r2SCAN meta-GGA gives PmHTe [P-6m2] an electrons per atom (filled shells, Pm 5d) of 2.1, an electrons per atom (filled shells, H 1s) of 1.2, a band centre from the valence band top (filled shells, H 1s) of -3.01 eV, an electrons per atom (filled shells, Te 5s) of 1.6, a band centre from the valence band top (filled shells, Te 5s) of -10.51 eV and an electrons per atom (filled shells, Te 5p) of 4.4.

r2SCAN+rVV10 gives ZrAgTlSe3 [P2_1/m] an electrons per atom (filled shells, Tl 6s) of 1.9, a band centre from the valence band top (filled shells, Tl 6s) of -4.72 eV, an electrons per atom (filled shells, Tl 6p) of 1.0, an electrons per atom (filled shells, Ag 4d) of 9.8, a band centre from the valence band top (filled shells, Ag 4d) of -4.31 eV and an electrons per atom (filled shells, Zr 4d) of 2.7.

r2SCAN meta-GGA predicts that InY3O [P4/nmm] has an electrons per atom (filled shells, Y 4d) of 1.9, a band centre from the Fermi level (filled shells, Y 4d) of -1.91 eV, an electrons per atom (filled shells, In 5s) of 1.2, a band centre from the Fermi level (filled shells, In 5s) of -5.51 eV, an electrons per atom (filled shells, In 5p) of 2.5 and a band centre from the Fermi level (filled shells, In 5p) of -1.51 eV.

r2SCAN meta-GGA gives Ir4Th2LiSi3 [P-4m2] an electrons per atom (filled shells, Si 3p) of 2.8 and a band centre from the Fermi level (filled shells, Si 3p) of -4.06 eV.

r2SCAN meta-GGA gives TaCrMnGa [F-43m] an electrons per atom (filled shells, Ga 4s) of 1.1, a band centre from the Fermi level (filled shells, Ga 4s) of -7.67 eV, an electrons per atom (filled shells, Ga 4p) of 2.6 and a band centre from the Fermi level (filled shells, Ga 4p) of -3.48 eV.

r2SCAN+rVV10 predicts that ThAuKSe3 [Cmcm] has an electrons per atom (filled shells, K 3p) of 6.0, a band centre from the valence band top (filled shells, K 3p) of -13.61 eV, an electrons per atom (filled shells, Au 5d) of 9.6, a band centre from the valence band top (filled shells, Au 5d) of -3.64 eV, an electrons per atom (filled shells, Th 6d) of 2.4 and an electrons per atom (filled shells, Th 5f) of 0.7.

r2SCAN meta-GGA predicts that ZnMo [I4/mmm] has an electrons per atom (filled shells, Mo 4d) of 5.5, a band centre from the Fermi level (filled shells, Mo 4d) of -2.37 eV, an electrons per atom (filled shells, Zn 3d) of 9.9 and a band centre from the Fermi level (filled shells, Zn 3d) of -7.58 eV.

r2SCAN meta-GGA predicts that Ti4AuC2S [P-6m2] has an electrons per atom (filled shells, S 3p) of 4.6 and a band centre from the Fermi level (filled shells, S 3p) of -5.13 eV.

r2SCAN+rVV10 gives YRbPo2 [R-3m] an electrons per atom (filled shells, Rb 4p) of 6.0, a band centre from the valence band top (filled shells, Rb 4p) of -11.46 eV, an electrons per atom (filled shells, Y 4d) of 1.8, a band centre from the valence band top (filled shells, Y 4d) of -2.10 eV, an electrons per atom (filled shells, Po 6p) of 4.8 and a band centre from the valence band top (filled shells, Po 6p) of -1.77 eV.

r2SCAN meta-GGA gives FePaH6 [R-3m] an electrons per atom (filled shells, H 1s) of 1.0 and a band centre from the valence band top (filled shells, H 1s) of -5.36 eV.

r2SCAN meta-GGA predicts that Ag2BiScSe4 [P2/m] has an electrons per atom (filled shells, Ag 4d) of 9.9, a band centre from the valence band top (filled shells, Ag 4d) of -3.78 eV, an electrons per atom (filled shells, Bi 6s) of 2.0, a band centre from the valence band top (filled shells, Bi 6s) of -10.82 eV, an electrons per atom (filled shells, Bi 6p) of 2.3 and an electrons per atom (filled shells, Sc 3d) of 1.5.

r2SCAN meta-GGA predicts that Zn4Gd8Ba5O21 [I4/m] has an electrons per atom (filled shells, Zn 3d) of 9.9, a band centre from the valence band top (filled shells, Zn 3d) of -4.98 eV, an electrons per atom (filled shells, O 2p) of 5.1 and a band centre from the valence band top (filled shells, O 2p) of -1.93 eV.

r2SCAN meta-GGA predicts that RhLa2Ge3 [Pmm2] has an electrons per atom (filled shells, Ge 4s) of 1.3, a band centre from the Fermi level (filled shells, Ge 4s) of -8.76 eV, an electrons per atom (filled shells, Ge 4p) of 2.8 and a band centre from the Fermi level (filled shells, Ge 4p) of -2.86 eV.

r2SCAN meta-GGA predicts that InPdRuSc [F-43m] has an electrons per atom (filled shells, In 5s) of 1.1, a band centre from the Fermi level (filled shells, In 5s) of -6.53 eV, an electrons per atom (filled shells, In 5p) of 2.2 and a band centre from the Fermi level (filled shells, In 5p) of -3.32 eV.

r2SCAN+rVV10 gives Pb2RaO2Te [P2_1/m] an electrons per atom (filled shells, Te 5s) of 1.8, a band centre from the valence band top (filled shells, Te 5s) of -9.97 eV, an electrons per atom (filled shells, Te 5p) of 4.7 and a band centre from the valence band top (filled shells, Te 5p) of -1.23 eV.

r2SCAN meta-GGA predicts that GaCuCl4 [P-42c] has an electrons per atom (filled shells, Cu 3d) of 9.8, a band centre from the valence band top (filled shells, Cu 3d) of -0.41 eV, an electrons per atom (filled shells, Ga 4s) of 0.8, a band centre from the valence band top (filled shells, Ga 4s) of -9.58 eV, an electrons per atom (filled shells, Ga 4p) of 1.5 and an electrons per atom (filled shells, Cl 3p) of 5.4.

r2SCAN meta-GGA predicts that Ho4GaSbS9 [Aea2] has an electrons per atom (filled shells, Sb 5p) of 2.4, an electrons per atom (filled shells, S 3p) of 4.7 and a band centre from the valence band top (filled shells, S 3p) of -2.08 eV.

r2SCAN meta-GGA gives NiCuSr2N2 [Pmmm] an electrons per atom (filled shells, Cu 3d) of 9.6, a band centre from the Fermi level (filled shells, Cu 3d) of -3.24 eV, an electrons per atom (filled shells, Ni 3d) of 8.7, a band centre from the Fermi level (filled shells, Ni 3d) of -2.10 eV, an electrons per atom (filled shells, N 2p) of 4.6 and a band centre from the Fermi level (filled shells, N 2p) of -3.39 eV.

r2SCAN meta-GGA predicts that LiAgN2O6 [C2/c] has an electrons per atom (filled shells, Ag 4d) of 9.9, a band centre from the valence band top (filled shells, Ag 4d) of -1.34 eV, an electrons per atom (filled shells, N 2p) of 1.8, a band centre from the valence band top (filled shells, N 2p) of -8.83 eV, an electrons per atom (filled shells, O 2p) of 4.5 and a band centre from the valence band top (filled shells, O 2p) of -4.31 eV.

r2SCAN+rVV10 gives C14H10Br2Cu2N4 [P21/c] an electrons per atom (filled shells, H 1s) of 0.7, a band centre from the valence band top (filled shells, H 1s) of -7.21 eV, an electrons per atom (filled shells, Br 4p) of 5.7 and a band centre from the valence band top (filled shells, Br 4p) of -2.44 eV.

r2SCAN meta-GGA predicts that CeNa2K2O4 [C2/m] has an electrons per atom (filled shells, K 3p) of 6.0, a band centre from the valence band top (filled shells, K 3p) of -12.45 eV, an electrons per atom (filled shells, Ce 5d) of 1.5, a band centre from the valence band top (filled shells, Ce 5d) of -1.66 eV, an electrons per atom (filled shells, Ce 4f) of 0.9 and a band centre from the valence band top (filled shells, Ce 4f) of -0.52 eV.

r2SCAN meta-GGA predicts that Ga4Au8La [I4/mmm] has an electrons per atom (filled shells, La 5d) of 2.2, a band centre from the Fermi level (filled shells, La 5d) of -3.14 eV, an electrons per atom (filled shells, La 4f) of 0.2, a band centre from the Fermi level (filled shells, La 4f) of -2.77 eV, an electrons per atom (filled shells, Au 5d) of 9.6 and a band centre from the Fermi level (filled shells, Au 5d) of -4.83 eV.

r2SCAN meta-GGA predicts that ReTiCe2N6 [P2_1/c] has an electrons per atom (filled shells, Ce 5d) of 1.5, a band centre from the Fermi level (filled shells, Ce 5d) of -4.06 eV, an electrons per atom (filled shells, Ce 4f) of 1.0, a band centre from the Fermi level (filled shells, Ce 4f) of -1.96 eV, an electrons per atom (filled shells, Ti 3d) of 2.2 and a band centre from the Fermi level (filled shells, Ti 3d) of -3.77 eV.

r2SCAN meta-GGA predicts that Mo6ThRb8O24 [C2/c] has an electrons per atom (filled shells, Rb 4p) of 6.0, a band centre from the valence band top (filled shells, Rb 4p) of -8.06 eV, an electrons per atom (filled shells, Th 6d) of 1.3, a band centre from the valence band top (filled shells, Th 6d) of -2.78 eV, an electrons per atom (filled shells, Th 5f) of 0.6 and a band centre from the valence band top (filled shells, Th 5f) of -1.63 eV.

r2SCAN meta-GGA predicts that In2PtPd5 [Pbam] has an electrons per atom (filled shells, In 5p) of 1.9 and a band centre from the Fermi level (filled shells, In 5p) of -3.79 eV.

r2SCAN+rVV10 predicts that IrAg3I2Cl6 [C2/m] has an electrons per atom (filled shells, Ag 4d) of 9.8, a band centre from the Fermi level (filled shells, Ag 4d) of -3.09 eV, an electrons per atom (filled shells, Ir 5d) of 7.2, a band centre from the Fermi level (filled shells, Ir 5d) of -3.01 eV, an electrons per atom (filled shells, I 5p) of 5.2 and a band centre from the Fermi level (filled shells, I 5p) of -2.19 eV.

r2SCAN meta-GGA gives AlGa3Ba2 [Fmmm] an electrons per atom (filled shells, Ba 5p) of 6.0, a band centre from the Fermi level (filled shells, Ba 5p) of -13.70 eV, an electrons per atom (filled shells, Ga 4s) of 1.2, a band centre from the Fermi level (filled shells, Ga 4s) of -6.21 eV, an electrons per atom (filled shells, Ga 4p) of 2.6 and a band centre from the Fermi level (filled shells, Ga 4p) of -1.93 eV.

r2SCAN meta-GGA gives NbRbB2O6 [Pmn2_1] an electrons per atom (filled shells, O 2p) of 4.9 and a band centre from the valence band top (filled shells, O 2p) of -2.56 eV.

r2SCAN+rVV10 gives C14H12CdN8S2 [C2/c] an electrons per atom (filled shells, Cd 4d) of 10, a band centre from the valence band top (filled shells, Cd 4d) of -6.76 eV, an electrons per atom (filled shells, C 2p) of 2.6, a band centre from the valence band top (filled shells, C 2p) of -5.01 eV, an electrons per atom (filled shells, N 2p) of 3.5 and a band centre from the valence band top (filled shells, N 2p) of -4.31 eV.

r2SCAN meta-GGA predicts that InAu2Zr2 [P4/mbm] has an electrons per atom (filled shells, Zr 4d) of 3.1, a band centre from the Fermi level (filled shells, Zr 4d) of -2.47 eV, an electrons per atom (filled shells, Au 5d) of 9.5, a band centre from the Fermi level (filled shells, Au 5d) of -5.70 eV, an electrons per atom (filled shells, In 5s) of 1.2 and a band centre from the Fermi level (filled shells, In 5s) of -6.25 eV.

r2SCAN+rVV10 predicts that Y4Te3 [I-43d] has an electrons per atom (filled shells, Y 4d) of 2.4, a band centre from the Fermi level (filled shells, Y 4d) of -2.57 eV, an electrons per atom (filled shells, Te 5s) of 1.6, a band centre from the Fermi level (filled shells, Te 5s) of -12.97 eV, an electrons per atom (filled shells, Te 5p) of 4.3 and a band centre from the Fermi level (filled shells, Te 5p) of -4.73 eV.

r2SCAN+rVV10 predicts that Ba6P2Br3Cl [C2/m] has an electrons per atom (filled shells, Ba 5p) of 5.9, a band centre from the Fermi level (filled shells, Ba 5p) of -14.70 eV, an electrons per atom (filled shells, P 3p) of 5.0, a band centre from the Fermi level (filled shells, P 3p) of -2.18 eV, an electrons per atom (filled shells, Br 4p) of 5.8 and a band centre from the Fermi level (filled shells, Br 4p) of -6.11 eV.